First-principles data

According to HSE06@PBE, the SnSi5 (100) surface [I-4m2] (slab thickness 7.9 Å, H-passivated) has a calculated band gap Eg of 1.50 eV.